At the HSE12s level, a substitutional Sc impurity at the Pt site (Sc_Pt) in L12 TiPt₃ (3.7% Sc-doped) shows an average DOS within approximately ±0.4 eV of the Fermi level of 0.431 states/eV per atom. According to DFT (r2SCAN), the (101) surface of tetragonal scheelite bismuth vanadate (thickness t = 4.7 Å) has an average nearest-neighbor distance of 1.773 Å, a separation of the film's two opposite outermost atomic planes of 3.800 Å and a shortest nearest-neighbor distance of 1.641 Å. At the DFT (r2SCAN) level, the (11-20) surface of Pb₂CGe (space group R3m) (thickness t = 6.1 Å) shows an average nearest-neighbor distance of 2.193 Å, a separation of the film's two opposite outermost atomic planes of 5.452 Å and a shortest nearest-neighbor distance of 1.294 Å. According to MS0, a 2D sheet of SnInS₂Br (space group P2₁/m) (2-layer-thick film) has an electron affinity χ of 4.54 eV. At the DFT (LDA) level, the (11-20) surface of V₂CS (space group R-3m) (thickness t = 4.6 Å) shows an average DOS within approximately ±0.2 eV of the Fermi level of 0.781 states/eV per atom. According to PET-OMat-S (machine-learned potential), a sheet of TaSe2H (space group R3m) (1 layer) (remark: doubtful: it includes the strain energy of another functional's geometry) has a formation enthalpy of -0.75 eV atom⁻¹. At the TASK level, Ca₂MgWN₄ (space group Pmn2₁) shows a m_h* (harmonic average over directions) of 2.214 mₑ. In the lab, HfAu2Al (Fm-3m) shows a = 6.55 Å (Cu2AlMn type, from two-phase alloy of this nominal composition, X-ray powder diffraction). According to DFT (r2SCAN), HfAu2Al (space group Fm-3m) has an a-axis length of 6.572 Å.